{"compound": "reaction CH3CH2OH* + Cl* → CH3CH2O* + HCl* on the Mo(110) surface", "method": "optB88-vdW//rev-vdW-DF2", "remark": "not checked against measurements", "energy of reaction with all species adsorbed separately [eV]": 0.84}